Task: estimate the r²SCAN result for magnesium in copper at 600 K.
Answer: free energy of grain boundary segregation -0.460 eV, most negative segregation energy -0.618 eV and change in crystal volume due to one solute atom 5.38 Å3

Q: What does r²SCAN give for mercury in copper at 900 K?
A: The free energy of grain boundary segregation is -0.485 eV, the most negative segregation energy is -0.887 eV and the change in crystal volume due to one solute atom is 9.76 Å3.

Q: What does r²SCAN give for thallium in copper at 550 K?
A: The free energy of grain boundary segregation is -0.726 eV, the most negative segregation energy is -1.13 eV and the change in crystal volume due to one solute atom is 12.2 Å3.

Task: estimate the r²SCAN result for iridium in copper at 550 K.
Answer: free energy of grain boundary segregation -0.124 eV, most negative segregation energy -0.261 eV and change in crystal volume due to one solute atom 3.79 Å3

Q: What does r²SCAN give for lithium in copper at 600 K?
A: The free energy of grain boundary segregation is -0.236 eV, the most negative segregation energy is -0.238 eV and the change in crystal volume due to one solute atom is 0.374 Å3.

Task: estimate the r²SCAN result for lithium in aluminum at 600 K.
Answer: free energy of grain boundary segregation -0.195 eV, most negative segregation energy -0.215 eV and change in crystal volume due to one solute atom 0.277 Å3

Q: What does r²SCAN give for iodine in aluminum at 850 K?
A: The free energy of grain boundary segregation is -1.78 eV, the most negative segregation energy is -2.25 eV and the change in crystal volume due to one solute atom is 18.7 Å3.

Task: estimate the r²SCAN result for iodine in copper at 800 K.
Answer: free energy of grain boundary segregation -1.23 eV, most negative segregation energy -1.49 eV and change in crystal volume due to one solute atom 16.4 Å3

Q: What does r²SCAN give for barium in copper at 550 K?
A: The free energy of grain boundary segregation is -2.27 eV, the most negative segregation energy is -2.83 eV and the change in crystal volume due to one solute atom is 25.4 Å3.

Task: estimate the r²SCAN result for tantalum in copper at 550 K.
Answer: free energy of grain boundary segregation -0.596 eV, most negative segregation energy -0.716 eV and change in crystal volume due to one solute atom 7.86 Å3

Task: estimate the r²SCAN result for yttrium in copper at 500 K.
Answer: free energy of grain boundary segregation -1.46 eV, most negative segregation energy -1.65 eV and change in crystal volume due to one solute atom 16.6 Å3

Q: What does r²SCAN give for bismuth in copper at 800 K?
A: The free energy of grain boundary segregation is -1.02 eV, the most negative segregation energy is -1.52 eV and the change in crystal volume due to one solute atom is 16.3 Å3.